Q: What does r2SCAN give for SrRuO$_{3}$ (C2/m) (at a temperature of 600 K)?
A: The frequency below which heat is carried in 100 nm grains (50%) is 109 cm-1 and the frequency below which heat is carried in 100 nm grains (90%) is 420 cm-1.

Q: What does r2SCAN give for La$_{4}$O$_{4}$S$_{3}$ (Amm2) (at a temperature of 600 K)?
A: The frequency below which heat is carried in 100 nm grains (50%) is 67 cm-1 and the frequency below which heat is carried in 100 nm grains (90%) is 324 cm-1.